When TiNbO4 (R-3m) is calculated with DFT (PBE), the magnetization M is 0.2 μ_B/atom.
When MgCdCu4Si2Se8 (Pm, No. 6) (under biaxial strain of +1% in the (001) plane) is calculated with DFT (PBE), the calculated minimum direct band gap is 0.693 eV.
When ordered InSe0.75S0.25 (P3m1, No. 156) is calculated with PBE+D3(BJ), the mh* (harmonic average over directions) is 0.146 m₀.
We ran DFT-LDA on diamond cubic Sn (under biaxial strain of +1% in the (001) plane) and found that its electronic density of states near the Fermi level (within about 0.2 eV) is 0.085 states/eV per atom.
When PbBi2TiO6 (R3) (+2% biaxial strain in the (0001) plane, other dimensions held) is calculated with DFT (PBEsol) (remark: doubtful), the me* is 0.97 m₀.
When TiNiSi4 (P4/mmm, No. 123) is calculated with DFT (PBEsol) (remark: without LO-TO splitting), the highest-frequency Γ mode without LO–TO splitting is 395 cm⁻¹.
When ordered Sn1.5Ge0.5C (I-4m2, No. 119) is calculated with PET-OMat-S (machine-learned potential) (remark: without LO-TO splitting), the highest-frequency Γ mode without LO–TO splitting is 498 cm⁻¹.
When ordered Sn0.5Si0.5O2 (P2_1, No. 4) is calculated with MACE-MPA-0 (machine-learned potential) (remark: without LO-TO splitting), the highest-frequency Γ mode without LO–TO splitting is 1035 cm⁻¹.
We ran GW (G0W0@PBE) on TiSiO4 (P-42_1m, No. 113) and found that its calculated energy gap is 3.4 eV.
When zinc-blende BeSe (F-43m, No. 216) (uniaxial strain ∥ [110]: +1%) is calculated with MS2, the strain energy is 0.688 meV atom⁻¹ and the uniaxial stress (tension positive) is 1.442 GPa.
We ran DFT (PBEsol) on Ti2SO (Imm2, No. 44) and found that its unit-cell parameter a is 2.986 Å, its b lattice parameter is 6.101 Å, its c-axis lattice parameter is 5.328 Å, its ρ_calc is 4.920 g/cm^3, its ⟨dNN⟩ is 2.235 Å and its smallest first-neighbour distance of oxygen is 2.195 Å.
When AuAgSn2 (P-3m1, No. 164) is calculated with PET-OMat-S (machine-learned potential) (remark: without LO-TO splitting), the highest-frequency Γ mode without LO–TO splitting is 170 cm⁻¹.
When ordered Al0.75In0.25N (I4/mmm, No. 139) (uniaxial strain ∥ [001]: +2.4%) is calculated with SevenNet-l3i5 (machine-learned potential), the strain energy is 3.880 meV atom⁻¹ and the uniaxial stress (tension positive) is 5.127 GPa.
When Pb2FeNbO6 (P4/mmm, No. 123) (uniaxial strain ∥ [001]: -2%) is calculated with SevenNet-0 (machine-learned potential) (remark: not the ground state), the strain energy is 2.896 meV atom⁻¹ and the uniaxial stress (tension positive) is -3.569 GPa.
When a nanosheet of TaWMoS6 (isotropic in-plane strain of +2.4%) is calculated with rev-vdW-DF2, the electron work function is 6.0 eV.
We ran DFT (PBE) on CrNiCl6 (R3, No. 146) (remark: not the ground state; doubtful: it includes the strain energy of another functional's geometry) and found that its formation energy is -0.7 eV/atom.
When Fe3Ni5Zn2 (P4/mmm, No. 123) is calculated with MACE-MPA-0 (machine-learned potential), the elastic tensor component C44 is 108.6 GPa.
We ran optB88-vdW on fcc Ti (under biaxial strain of +1.5% in the (110) plane) and found that its electronic density of states near the Fermi level (within about 0.2 eV) is 1.739 states/eV per atom, its average Fermi velocity is 3.415 10⁵ m/s and its ⟨σ∥⟩ (tension positive) is 2.527 GPa.
When α-Ti2O3 is calculated with DFT (PBE) (remark: doubtful), the electronic density of states near the Fermi level (within about 0.2 eV) is 0.397 states/eV per atom.
We ran PET-OMAD-S (machine-learned potential) on CdGeN2 (R3m, No. 160) (remark: without LO-TO splitting) and found that its highest-frequency Γ mode without LO–TO splitting is 833 cm⁻¹.
When ZrMo2TiSi4 (Pmm2, No. 25) is calculated with PET-OMAD-S (machine-learned potential), the formation energy is -0.4 eV/atom.
We ran PET-MAD-S 1.6 (machine-learned potential) on AgSrN (P4_2/mmc, No. 131) (remark: without LO-TO splitting) and found that its highest-frequency Γ mode without LO–TO splitting is 649 cm⁻¹.
When B2 CoTi (Pm-3m, No. 221) is calculated with DFT (PBEsol), the magnetization M is 0.3 μ_B/atom.
We ran DFT (PBEsol) on B2 ScAl (Pm-3m) and found that its formation energy is -0.5 eV/atom.
When ordered Ge0.5Sn2.5N4 (F-43m, No. 216) is calculated with DFT (PBEsol), the cell volume per atom is 13 Å³/atom.
When CdZnO2 (R3m) (+1% uniaxial strain along [0001]) is calculated with DFT (PBEsol), the calculated energy gap is 0.0 eV.
We ran DFT (PBE) on Ba2TiSnO6 (Pmm2, No. 25) and found that its unit-cell parameter a is 4.101 Å, its b lattice parameter is 8.147 Å, its c-axis lattice parameter is 4.177 Å, its ρ_calc is 6.392 g/cm^3, its ⟨dNN⟩ is 2.149 Å and its smallest first-neighbour distance of barium is 2.831 Å.
We ran DFT (PBE) on In3Sc2AlN6 (P31m, No. 157) (in the In3AlGa2N6 lattice) and found that its calculated energy gap is 1.5 eV.
When WMo2N3 (C2/m, No. 12) (C2/m-type order, 50% pairs of dissimilar atoms) is calculated with DFT (PBE), the cell volume per atom is 10 Å³/atom.
We ran DFT (PBE) on ZrTa3Si4 (Pmm2, No. 25) and found that its formation energy is -0.3 eV/atom.
We ran DFT (PBEsol) on InTaC2 (P6_3mc, No. 186) and found that its formation energy is 0.5 eV/atom.
When MgS (P6_3mc, No. 186) (under biaxial strain of +1.5% in the (0001) plane) is calculated with DFT (PBEsol), the strain component in the direction normal to (0001) is -1.333 %.